| crystal | symmetry | system | theory | result | observed |
|---|---|---|---|---|---|
| orthorhombic intermetallic HfSc$_3$Ir$_2$ | Fmm2 | - | HSEsol | minimum optical phonon frequency ω$_{min}$ at the Γ point (imaginary modes negative) 106.4 cm⁻¹ | - |
| tetragonal iron hafnium silicide (Fe$_4$HfSi$_3$) | P4/mmm | -2% equibiaxial strain in (001) | MACE-MPA-0 (machine-learned potential) | minimum optical phonon frequency ω$_{min}$ at the Γ point (imaginary modes negative) 151.2 cm⁻¹ | - |
| orthorhombic TiMoGe$_2$Si$_2$ | Amm2 | uniaxial strain ε = +1% along [001] | r2SCAN meta-GGA | minimum optical phonon frequency ω$_{min}$ at the Γ point (imaginary modes negative) 136.7 cm⁻¹ | - |
| monoclinic intermetallic Ag$_2$Al$_5$ | C2/m | - | EAM (force field) | minimum optical phonon frequency ω$_{min}$ at the Γ point (imaginary modes negative) 80.06 cm⁻¹ | - |
| monoclinic Ga$_4$Te$_3$Se | Pm | applied [100]–[010] shear of +3% | HSE06+D3(BJ) | minimum optical phonon frequency ω$_{min}$ at the Γ point (imaginary modes negative) 49.80 cm⁻¹ | - |
| LiIrSe2 | R-3m | - | r2SCAN+D3(BJ) | minimum optical phonon frequency ω$_{min}$ at the Γ point (imaginary modes negative) 123.2 cm⁻¹ | - |
| H-phase Ti$_2$AlN | - | -0.5% equibiaxial strain in (0001) | GGA-PBEsol | minimum optical phonon frequency ω$_{min}$ at the Γ point (imaginary modes negative) 106.0 cm⁻¹ | - |
| hexagonal intermetallic FePd$_5$ | P$\bar{6}$2m | - | SevenNet-l3i5 (machine-learned potential) | minimum optical phonon frequency ω$_{min}$ at the Γ point (imaginary modes negative) 92.42 cm⁻¹ | - |
| rhombohedral potassium rubidium scandium iodide (K$_2$RbScI$_6$) | R3 | keeping the K$_2$RbYI$_6$ lattice | SevenNet-l3i5 (machine-learned potential) | minimum optical phonon frequency ω$_{min}$ at the Γ point (imaginary modes negative) 22.36 cm⁻¹ | - |
| cubic barium oxide (Ba$_4$O$_3$) | P$\bar{4}$3m | +2.4% equibiaxial strain in (111) | MACE-MPA-0 (machine-learned potential) | minimum optical phonon frequency ω$_{min}$ at the Γ point (imaginary modes negative) 67.48 cm⁻¹ | - |
| cubic intermetallic CdRh$_2$Al | Fm$\bar{3}$m | keeping the CdRh$_2$In lattice | PET-OMAD-S (machine-learned potential) | minimum optical phonon frequency ω$_{min}$ at the Γ point (imaginary modes negative) 138.4 cm⁻¹ | - |
| monoclinic silver cadmium aluminum sulfide (AgCdAlS$_3$) | Cm | - | HSE06 hybrid DFT | minimum optical phonon frequency ω$_{min}$ at the Γ point (imaginary modes negative) 42.55 cm⁻¹ | - |
| SrRhSi3 | I4mm | - | PET-OMAD-S (machine-learned potential) | minimum optical phonon frequency ω$_{min}$ at the Γ point (imaginary modes negative) 133.7 cm⁻¹ | - |
| wurtzite beryllium monoxide | P6$_3$mc | +2% equibiaxial strain in (10$\bar{1}$0) | GGA-PBEsol | minimum optical phonon frequency ω$_{min}$ at the Γ point (imaginary modes negative) 315.6 cm⁻¹; mean high-frequency relative permittivity 3.136; directionally averaged long-wavelength refractive index 1.771 | unstrained BeO (P63mc): electronic permittivity = 2.95 (square of refractive index), refractive index = 1.71 (average index) |
| monoclinic CuAgSi$_2$N$_2$O$_2$ | Pm | - | MACE-MPA-0 (machine-learned potential) | minimum optical phonon frequency ω$_{min}$ at the Γ point (imaginary modes negative) 39.74 cm⁻¹ | - |
| hexagonal scandium titanium nitride (ScTiN) | P$\bar{6}$m2 | keeping the ScZrN lattice | HSE12s | minimum optical phonon frequency ω$_{min}$ at the Γ point (imaginary modes negative) 66.89 cm⁻¹ | - |